First-principles data

formula  system  functional  remark  result
hydroxylated monoclinic HfO<sub>2</sub> (-111) facet with 2.3 terminal OH and 2.3 μ-OH groups per nm²  surface O atom (bonded to 3 Hf, and to Al of the adsorbate; 1.1 Å below the adsorbate-free surface's top heavy atom) beside intact adsorbed AlCl3, at a coverage of 0.76/nm²  r2SCAN ΔSCF on r2SCAN+rVV10 geometries  its lab check passed, but had no case like this  BE(O 1s) relative to E<sub>vac</sub> of the surface prior to adsorption (single-line experimental calibration) 535.32 eV; ΔBE(O 1s) vs. the substrate peak 0.12 eV; initial-state O 1s chemical shift referenced to the substrate signal -0.12 eV; final-state relaxation term in BE(O 1s) − BE(substrate O 1s) 0.24 eV
CH/NiSi(111) adsorption system (Ni/Si-terminated, precovered with 7.8 Si atoms nm⁻²)  simulation cell of 1.16 nm² in the surface plane  rev-vdW-DF2  the surface itself rearranges  Bader charge on the adsorbate (net) -1.89 e; work function change upon adsorption, ΔΦ -0.10 eV; harmonic ν<sub>max</sub> of the adsorbate 2982 cm^-1
perovskite-type SrTiO<sub>3</sub> in which hafnium replaces 1 of the titanium atoms in 8 formula units  stress-free, space group R3, pseudocubic axes a ≤ b ≤ c, single domain at 0 K and fixed strain  PBEsol  the same calculation in r2SCAN+rVV10 missed its lab check; the cell is polar, so this may be a frozen ferroelectric's response; omits the quantum motion that keeps real SrTiO3 non-polar  mean static relative permittivity 93.6; static dielectric constant along a 93.6; static permittivity in the b direction 93.6; ε<sub>c</sub>(0) 93.6
low-density non-crystalline InGaZnO<sub>4</sub> (mass density 5.53 g/cm³)  Ga atom (with a share of the trapped electrons; neighbours O at 1.86, 1.87 and 1.94 Å; nearest metal In at 2.76 Å; 1.69 Å from the defect) at an O vacancy (charge 0; the missing O was bonded to 2 In and 2 Ga; nearest metals Ga at 1.7 Å, In at 1.8 Å, In at 2.4 Å, Ga at 2.5 Å and In at 3.3 Å)  r2SCAN  a learned potential made the glass  number of s electrons gained within the atom's sphere on introducing the defect 0.07
amorphous In-Ga-Zn-O (In:Ga:Zn = 3:2:1)  In atom (neighbours O at 2.03, 2.06, 2.10, 2.21 and 2.30 Å; nearest metal Ga at 3.13 Å; 2.44 Å from the defect) at an O vacancy (charge +1; the missing O was bonded to 3 In; nearest metals In at 2.1 Å, In at 2.4 Å, In at 3.2 Å, In at 3.3 Å and Ga at 3.5 Å)  HSE06 on r2SCAN geometries  a learned potential made the glass; it may ionize in a larger cell; this form is never the stable one in HSE06  s contribution to the local spin moment in the PAW sphere 0.023 electrons; p spin population ρ<sub>p</sub> inside the atom's PAW sphere 0.009 electrons; d-projected spin population within the atomic PAW sphere 0.004 electrons
reaction RhCl2(NH2)(g) + e⁻ → RhCl2⁻(g) + NH2⁺(g) + e⁻  -  B2GP-PLYP-D3(BJ)//ωB97X-D3(BJ)  not checked against measurements; a ground state's spin is unsure  reaction threshold energy from thermochemistry at 0 K 10.09 eV
two-atom system of uncharged B and Na in free space  lowest electronic state found, classical scattering, repulsive part of the potential, vs. center-of-mass energy  scalar-relativistic MP2  not checked against measurements  momentum transfer cross-section σ<sub>mt</sub> at a collision energy of 100 eV 1.43 Å²; momentum transfer cross-section σ<sub>mt</sub> at a collision energy of 300 eV 0.721 Å²; momentum transfer cross-section σ<sub>mt</sub> at a collision energy of 1000 eV 0.273 Å²; momentum transfer cross-section σ<sub>mt</sub> at a collision energy of 3000 eV 0.0877 Å²
scission of a ring bond in cyclo[C(CC)CCCHCHCH]*, yielding CCHCHCHC(C)CC*, on Mo(321)  -  harmonic transition-state theory on RPBE//rev-vdW-DF2  -  log10 k<sub>fwd</sub> (s⁻¹) at 200 °C 4.9; log10 k<sub>fwd</sub> (s⁻¹) at 300 °C 6.4; log10 k<sub>fwd</sub> (s⁻¹) at 400 °C 7.5; base-10 logarithm of the reverse reaction rate constant in s⁻¹ at 300 °C 7.4